Simulation summary

crystal & symmetry & method & bulk modulus [GPa] \\
\hline
hexagonal In$_3$PtRhTi$_3$ & P$\bar{6}$ & r2SCAN & 134 \\